[HSE06] Mo2NiGa (space group #216): calculated band gap Eg = 0.00 eV
[LDA] PtNiGe2Si2 (space group R-3m): calculated band gap Eg = 0.00 eV
[HSEsol] BaNiRuGe2 (space group #22): calculated band gap Eg = 0.00 eV
[PBE0] Ba3SSe2 (space group #164): calculated band gap Eg = 3.51 eV